Computed values

At the RPBE at r²SCAN's lattice level, carbon replacing oxygen in monoclinic Ga2O3 (charge 0, at a 3-fold site of O, Cs symmetry, local vibrational mode: the only one) (remark: its lab check passed, but had no case like this; may lie within the host's longitudinal optical band) shows a mode frequency (harmonic) of 820 cm^-1.
At the r²SCAN+rVV10 level, the band of the rock of CH2 bonded to C and N (mixed with the rock of CH3 bonded to C; 3 modes per cell) at the reacting site after the step Si-H* + Hf(NEtMe)4 → Si-Hf(NEtMe)3* + HNEtMe on Si(100)-(2×1):H with one H bonded to each Si of every dimer (1.2 nm² cell) (remark: the product may have lower forms) shows an intensity-weighted harmonic frequency ΣI_iω_i/ΣI_i of 792 cm^-1 and a harmonic freq. (deuterated, H → D) of 587 cm^-1.
At the PBEsol level, a hydrogen interstitial defect neighboring a sulfur vacancy defect in tungstenite (S2W) in P63/mmc, no. 194 (2H polytype, at the measured lattice, charge +1, C3v symmetry, local vibrational mode: the highest of 2) shows a mode frequency (harmonic) of 1070 cm^-1.
At the r²SCAN+rVV10 level, the band of the Mo-O stretch of O bonded to Mo and Ru (one mode per cell) at the reacting site after the step MoO2Cl2 → MoOCl2* + O* on Ru(0001) (clean) (1.0 nm² cell) (remark: such values missed their lab check in r2SCAN+rVV10; the product may have lower forms) shows a harmonic normal-mode frequency of 801 cm^-1.
At the r2SCAN level, a hydrogen interstitial defect neighboring silicon replacing gallium in wurtzite GaN in P63mc, no. 186 (charge 0, Cs symmetry, local vibrational mode: the 8th highest of 11, mostly of atoms other than the defect's H and Si, in a phonon gap) (remark: its lab check passed, but had no case like this) shows a mode frequency (harmonic) of 505 cm^-1, a wavenumber ν̃ in the harmonic approximation (Si-30 replacing Si-28 on the defect's Si site) of 504 cm^-1 and a harmonic vibrational frequency with one ¹⁴N atom 1.82 Å from the defect's Si replaced by ¹⁵N of 497 cm^-1.
At the PBEsol level, the band of the Si-O stretch of OH bonded to Hf and Si (mixed with the motion of the slab's own bonds; one mode per cell) at the reacting site after the step Hf-O-H* + HfCl4 → Hf-O-HfCl3* + HCl (earlier: HfCl4 binds at O-H and loses Cl as HCl, then H2O replaces the grafted group's Cl with OH, releasing HCl (three times)) on hydroxylated α-cristobalite SiO2(101) (single silanols, 4.9 OH/nm²) (1.6 nm² cell) (remark: such values missed their lab check in r2SCAN+rVV10; the product may have lower forms; less sure, as it couples to atoms that were held) shows a harmonic normal-mode frequency of 803 cm^-1.
According to r²SCAN+rVV10, the band of the torsion of OH bonded to Hf (3 modes per cell) on hydroxylated monoclinic HfO2(-111), with 2.3 terminal OH and 2.3 bridging OH per nm² (1.3 nm² cell) (remark: such values missed their lab check in r2SCAN+rVV10) has an intensity-weighted harmonic frequency ΣI_iω_i/ΣI_i of 533 cm^-1 and a harmonic freq. (deuterated, H → D) of 402 cm^-1.
According to rev-vdW-DF2, the band of the Ta-O stretch of OH bonded to Ta (mixed with the bend of OH bonded to Ta; the lower in wavenumber of 2 such; one mode per cell) on Ta2O5 (amorphous, surface OH: 4.7 nm⁻²) (1.3 nm² cell) (remark: such values missed their lab check in r2SCAN+rVV10; one small patch, and a learned potential made the glass; less sure, as it couples to atoms that were held) has a harmonic normal-mode frequency of 557 cm^-1.
At the HSE06 at r²SCAN's lattice level, an oxygen self-interstitial in GaInO4Zn in P2/m, no. 10 (Ga and Zn ordered in rows, charge +1, C1 but nearly Cs symmetry, local vibrational mode: the only one, mainly a stretch of O-O) (remark: its lab check passed, but had no case like this) shows a mode frequency (harmonic) of 1318 cm^-1.
At the HSE06 at r²SCAN's lattice level, nitrogen replacing oxygen neighboring germanium replacing yttrium in cubic O3Y2 (charge +4, C1 symmetry, local vibrational mode: the 3rd highest of 4 found about its light atoms) (remark: its lab check passed, but had no case like this) shows a mode frequency (harmonic) of 693 cm^-1.
According to HSE06, a hydrogen interstitial defect neighboring substitutional carbon in diamond-cubic Ge in Fd-3m, no. 227 (at the measured lattice, charge -1, C3v symmetry, local vibrational mode: the highest of 4, mainly a stretch of C-H) has a harmonic vibrational frequency (64-site supercell, single k-point) of 2905 cm^-1.
At the r2SCAN level, a hydrogen interstitial defect neighboring calcium replacing aluminum in α-Al2O3 in R-3c, no. 167 (charge +1, C1 symmetry, local vibrational mode: the highest of 3, mainly a stretch of O-H) (remark: rough, as the stretch pulls hard on its neighbours) shows a mode frequency (harmonic) of 3157 cm^-1, a harmonic wavenumber with deuterium substituted for the hydrogen atom of the defect of 2303 cm^-1 and a harmonic LVM frequency with one ¹⁶O located 0.99 Å from the defect H replaced by ¹⁸O of 3146 cm^-1.
At the r2SCAN level, oxygen replacing carbon neighboring oxygen replacing carbon in 4H-CSi in P63mc, no. 186 (4H polytype, charge 0, C1 symmetry, local vibrational mode: the highest of 2, mainly a stretch of Si-O) (remark: may lie within the host's longitudinal optical band) shows a mode frequency (harmonic) of 1001 cm^-1, a harmonic vibrational wavenumber after ¹⁶O → ¹⁸O substitution of both defect O atoms of 987 cm^-1 and a harmonic wavenumber (¹³C in place of ¹²C at a nearby C) of 981 cm-1.
According to PBEsol, the band of the rock of NH2 bonded to Si (mixed with the bend of NH bonded to two Si; 7 modes per cell) at the reacting site before the step N-MoF5* + N2H4 → N-MoF4(NHNH2)* + HF (earlier: MoF6 binds at N-H and loses F as HF; one surface proton had also moved) on (0001)-oriented β-Si3N4 with 6.0 NH2 and 6.0 NH surface species per nm² (1.5 nm² cell) (remark: such values missed their lab check in r2SCAN+rVV10; less sure, as it couples to atoms that were held) has an intensity-weighted harmonic frequency ΣI_iω_i/ΣI_i of 832 cm^-1.
According to ωB97X-D3(BJ), gaseous SF2Cl⁺ (singlet, cation of: chlorodifluorosulfur) has a mode 1 harmonic frequency (6 modes sorted low to high) of 294 cm^-1, a mode 2 harmonic frequency (6 modes sorted low to high) of 346 cm^-1, a mode 3 harmonic frequency (6 modes sorted low to high) of 455 cm^-1, a mode 4 harmonic frequency (6 modes sorted low to high) of 650 cm^-1, a mode 5 harmonic frequency (6 modes sorted low to high) of 950 cm^-1 and a mode 6 harmonic frequency (6 modes sorted low to high) of 956 cm^-1.
According to r²SCAN+rVV10, the band of the Al-As stretch of AsH bonded to Al and C (mixed with the motion of the slab's own bonds; one mode per cell) at the reacting site after the step AsH2C(CH3)3(g) → AsHC(CH3)3* + H* (at two bonded surface atoms (bare Al and bare As)) on clean AlAs(110) (1.4 nm² cell) (remark: the product may have lower forms) has a harmonic normal-mode frequency of 366 cm^-1 and a harmonic freq. (deuterated, H → D) of 365 cm^-1.
According to r²SCAN+rVV10, a gain peak (mostly the bend of NH bonded to C and two Cu) in the infrared difference spectrum (after less before, reacting groups only, field normal to the surface, 20 cm-1 line width) of the step aniline → NHPh* + H* (aniline dissociates at a bond to H) on Cu(111) (clean) (0.9 nm² cell) (remark: such values missed their lab check in r2SCAN+rVV10; the product may have lower forms) has a harmonic normal-mode frequency of 1207 cm^-1.